DFT results

* freestanding anatase (I41/amd) TiO2 (110) slab with 4 cation layers, bare surfaces: HSE06 on r2SCAN+rVV10 geometries (remark: not checked against measurements; these methods wrongly put other TiO2 phases below rutile) ΔE vs. bulk rutile (P42/mnm) 748.3 meV per cation, excess energy of the underlying bulk polymorph over bulk rutile (P42/mnm) -91.7 meV per cation